Computed values

1. rhombohedral Mo₃Ta₂ (0001) [R3̄m], t_film = 13.9 Å: HSE12s work function 3.70 eV
2. Sc2SnN [R-3m], (11-20) surface, 8.2 Å film: DFT-HSE06 work function 3.26 eV
3. tetragonal YMg₄Ca₅ (110) [P4/mmm], t_film = 10.9 Å: DFT (LDA) work function 2.04 eV
4. WTaS₂Se₂, two-dimensional (2D) nanosheet: rMS-RPBEl (remark: doubtful) work function 5.62 eV
5. CaMg3 [P63/mmc], (10-11) surface, 15.7 Å film: DFT-PBEsol work function 3.50 eV
6. Ti2Pd, (101) film, about 12 Å thick, with Mg for the outermost Ti: optPBE-vdW work function 3.46 eV
7. tetragonal Al₃Ni₃PtCo (110) [P4mm], t_film = 4.0 Å: r2SCAN+rVV10 work function 4.91 eV
8. hexagonal ZnHf₂C (101̄0) [P6₃/mmc], t_film = 8.4 Å: DFT (LDA) work function 3.41 eV
9. tetragonal Y₂Sb (100) [P4/nmm], t_film = 11.0 Å: DFT (LDA) work function 3.53 eV
10. TaVW4 [P4/mmm], (110) surface, 8.9 Å film: BEEF-vdW work function 4.92 eV
11. MnFe2 [Fmmm], (001) surface, 17.9 Å film: DFT (LDA) work function 4.92 eV
12. CuAg₂Mg, (110) surface slab, thickness t ≈ 11 Å: DFT-HSE06 work function 4.22 eV
13. ZnNiRh₄, (100) surface slab, thickness ≈ 13 Å, indices referred to the ordered cell, Fe substituted for the outermost Ni: DFT-r2SCAN (remark: doubtful) work function 5.01 eV
14. In₂PdZr, (001) surface slab, thickness ≈ 10 Å, indices referred to the ordered cell, Al substituted for the outermost In: DFT-PBEsol work function 4.16 eV
15. MoBaF₆, (112̄0) surface slab, thickness ≈ 11 Å, indices referred to the ordered cell, Br substituted for the outermost F: DFT-PBEsol work function 5.55 eV
16. Y5RuCu4 [P4/mmm], (101) surface, 10.0 Å film: DFT-PBEsol work function 3.46 eV